Crystal & Symmetry & System & Theory & Remark & Result \\
\hline
bare, unpassivated (001) surface of the monoclinic polymorph of HfO2 & - & O atom (bonded to C, and to Hf of the surface) of intact adsorbed acetic acid, adsorbate coverage of 0.95 per nm² & r2SCAN ΔSCF on r2SCAN+rVV10 geometries & not checked against measurements; the surface is metastable, as it has a lower form; at best metastable, as a reacted form is lower; a bond of the surface opens & O 1s CLS vs. C-bonded O in gas-phase AcOH -0.91 eV; O 1s CLS in the initial-state approximation, relative to O bonded to C in isolated AcOH molecules 1.11 eV; final-state component ΔE_final of the O 1s shift from O bonded to C in AcOH gas -2.02 eV \\
non-crystalline InGaZnO4 formed by cooling at 270 kelvin per picosecond & - & O atom (neighbours Zn at 1.92 Å (which has 4 O), Zn at 2.08 Å (4 O), In at 2.16 Å (5 O), In at 2.28 Å (5 O); 3.24 Å from the defect) at an O vacancy (charge +2; the missing O was bonded to 1 In, 1 Ga and 1 Zn; nearest metals In at 2.6 Å, Zn at 2.7 Å, Zn at 2.8 Å, Ga at 2.9 Å and In at 3.1 Å) & r2SCAN ΔSCF & not checked against measurements; a learned potential made the glass; includes a lasting rearrangement of the glass; without the cell's charged background, about 0.2 eV higher per unit of positive charge & oxygen 1s core-level binding energy minus its mean value in the film without defects 0.19 eV \\
SiO2/Si(001) stack (structure 2) & - & O atom (bonded to 2 Si at 1.59 to 1.62 Å with an angle of 144°; 1.7 Å from the defect's centre; 0.2 Å into the amorphous SiO2 from the interface) at a regular Si-Si bond with added Cl (charge -1; 1.1 Å into the Si from the interface) in a stack & PBEsol ΔSCF on HSE06 geometries & atoms' shifts narrowly missed their lab check; one small model of the interface; the passivant doesn't stay bonded at the defect & O 1s core-electron binding energy shift (ΔCEBE), zeroed at the interior average of the amorphous SiO2 film without the defect -1.23 eV; ΔE_init(O 1s) relative to the mean binding energy inside defect-free a-SiO2 -0.45 eV; final-state shift ΔEFS(O 1s) vs. the mean line inside a-SiO2 without the defect -0.78 eV \\
pristine MgO(100) & - & O atom (bonded to 2 H, and to Mg of the surface; donating an H bond to O) of intact adsorbed H2O, adsorbate coverage of 0.71 per nm² & PBEsol ΔSCF on r2SCAN+rVV10 geometries & not checked against measurements & O 1s binding energy shift relative to O bonded to 2 H in gas-phase H2O -2.07 eV \\
SiO2/4H-SiC(1-100) interface & - & O atom (bonded to 2 Si at 1.63 to 1.65 Å with an angle of 124°; 0.3 Å into the amorphous SiO2 from the interface) in a stack & r2SCAN ΔSCF on HSE06 geometries & atoms' shifts narrowly missed their lab check; one small model of the interface & O 1s core-electron binding energy shift (ΔCEBE), with the a-SiO2 interior average set to zero -0.64 eV \\
amorphous indium gallium zinc oxide with an atomic ratio of In:Ga:Zn = 1:3:2 & - & O atom (neighbours Ga at 1.88 Å (which has 4 O), Ga at 1.98 Å (4 O), Zn at 2.03 Å (4 O); 2.73 Å from the defect) at interstitial H (charge -1; as H on metal; nearest metals Ga at 1.6 Å, Zn at 2.0 Å, Ga at 2.6 Å, Ga at 2.9 Å and Ga at 3.0 Å) & LAK ΔSCF on r2SCAN geometries & not checked against measurements; a learned potential made the glass; usually not the lowest form at this charge; without the cell's charged background, about 0.2 eV higher per unit of positive charge & oxygen 1s core-level binding energy minus its mean value in the film without defects -0.05 eV \\
amorphous In-Zn-O with In:Zn = 1:3 & - & O atom (neighbours Zn at 1.94 Å (which has 4 O), Zn at 2.05 Å (5 O), In at 2.09 Å (5 O), In at 2.24 Å (5 O); 2.53 Å from the defect) at interstitial H (charge -1; as H on metal; nearest metals Zn at 1.6 Å, Zn at 1.8 Å, In at 2.2 Å, Zn at 2.6 Å and Zn at 3.4 Å) & r2SCAN ΔSCF & not checked against measurements; a learned potential made the glass; usually not the lowest form at this charge; includes a lasting rearrangement of the glass; without the cell's charged background, about 0.2 eV higher per unit of positive charge & oxygen 1s core-level binding energy minus its mean value in the film without defects 0.10 eV \\
amorphous Ga-Zn-O with Ga:Zn = 1:5 & - & O atom (neighbours Zn at 1.93 Å (which has 4 O), Zn at 1.94 Å (4 O), Zn at 1.96 Å (4 O), Zn at 2.06 Å (5 O); 3.55 Å from the defect) at an O vacancy (charge 0; the missing O was bonded to 4 Zn; nearest metals Zn at 1.5 Å, Zn at 1.6 Å, Zn at 2.3 Å, Zn at 2.4 Å and Zn at 3.6 Å) & LAK ΔSCF on r2SCAN geometries & not checked against measurements; a learned potential made the glass & oxygen 1s core-level binding energy minus its mean value in the film without defects -0.51 eV \\
amorphous InGaZn4O7 capped with amorphous HfO2 & - & O atom (bonded to 3 Zn at 1.96 to 2.09 Å and 1 Hf at 2.21 Å; 1.5 Å into the amorphous InGaZn4O7 from the interface) in a stack & HSE06 ΔSCF & atoms' shifts narrowly missed their lab check; one small model of the interface & O 1s core-electron binding energy shift (ΔCEBE), with the a-InGaZn4O7 interior average set to zero -0.69 eV \\
α-cristobalite SiO2(101) with 4.9 single silanols per nm² & - & O atom (in Cl3GaHHfO2; bonded to Ga and Hf) of the adsorbed product of the step Ga-O-H* + HfCl4 → Ga-O-HfCl3* + HCl (earlier: GaMe3 binds at O-H and loses Me as CH4, then H2O replaces the grafted group's Me with OH, releasing CH4 (twice)), coverage 0.61 per nm² & r2SCAN ΔSCF on r2SCAN+rVV10 geometries & not checked against measurements; the product may have lower forms & O 1s binding energy shift relative to O bonded to 2 H in gas-phase H2O -3.38 eV; O 1s CLS in the initial-state approximation, relative to O bonded to 2 H in an isolated H2O molecule 0.14 eV; core-hole screening part of the O 1s CLS relative to O coordinated to 2 H in an isolated H2O molecule -3.52 eV \\
o-Hf0.5Zr0.5O2 layer with TiN(111) contacts on both sides and a surplus of 5.6 O atoms per nm² & - & O atom (bonded to 3 Ti at 2.10 to 2.40 Å and 2 Zr at 2.17 to 2.32 Å; 2.9 Å from the defect's centre; 1.5 Å outside the electrode's outer plane that the polarization points away from) at F on O's site (1.3 Å outside the electrode's outer plane that the polarization points away from) in a stack & r2SCAN ΔSCF & atoms' shifts narrowly missed their lab check; one small model of the interface; the oxide has a head-to-head domain wall & change in the same atom's O 1s binding energy on introducing the defect 0.13 eV \\
a-Al2O3/β-Ga2O3(-201) & - & O atom (bonded to 3 Al at 1.74 to 1.93 Å; 2.8 Å from the defect's centre; 3.5 Å into the amorphous Al2O3 from the interface) at an O vacancy (charge 0; 5.4 Å into the amorphous Al2O3 from the interface) in a stack & PBEsol ΔSCF on HSE06 geometries & atoms' shifts narrowly missed their lab check; one small model of the interface; the glass has partly ordered & change in the same atom's O 1s binding energy on introducing the defect -0.25 eV; initial-state term of ΔEB(O 1s) relative to the same atom in the defect-free model -0.07 eV; O 1s ΔBE, final-state part (with defect minus without, same atom) -0.18 eV \\
monoclinic ZrO2 & P21/c & Cl on O's site next to interstitial O, charge -1, on the O site with 3 Zr at 2.05 to 2.16 Å, atom: O with 3 Zr at 2.12 to 2.19 Å, 4 O at 2.39 to 2.65 Å and 1 Cl at 2.64 Å, part of the defect & PBEsol ΔSCF on r2SCAN geometries & such values missed their lab check & O 1s binding energy minus its site-averaged value in the defect-free lattice -1.05 eV \\
(010)-oriented monoclinic HfO2 between two (001)-oriented TiN electrodes with O added at an areal density of 3.7 nm⁻² & - & O atom (bonded to 3 Hf at 2.02 to 2.16 Å; 2.7 Å from the defect's centre; 4.4 Å into the monoclinic HfO2(010) from the electrode's outer plane) at C on O's site (2.2 Å into the monoclinic HfO2(010) from the electrode's outer plane) in a stack & LAK ΔSCF on r2SCAN geometries & atoms' shifts narrowly missed their lab check; one small model of the interface & change in the same atom's O 1s binding energy on introducing the defect -0.41 eV \\
β-Si3N4(0001) with 6.0 F and 6.0 NH per nm² & - & O atom (in C4H12HfO4; bonded to C and Hf, and to Si of the surface) of reacted Hf(OMe)4 (turned into C4H12FHfO4 (with F from the slab, on Si)), adsorbate coverage of 0.67 per nm² & PBEsol ΔSCF on r2SCAN+rVV10 geometries & not checked against measurements; other products may be lower & O 1s BE shift (ref. O bound to C and Hf in Hf(OMe)4 vapor) 1.25 eV \\
amorphous In-Ga-Zn oxide (In:Ga:Zn = 10:1:1) & - & O atom (neighbours In at 2.08 Å (which has 5 O), In at 2.11 Å (6 O), In at 2.16 Å (6 O)), defect-free, quenched sample 2 & r2SCAN ΔSCF & not checked against measurements; a learned potential made the glass & oxygen 1s core-level binding energy minus its mean value in the film without defects -0.65 eV \\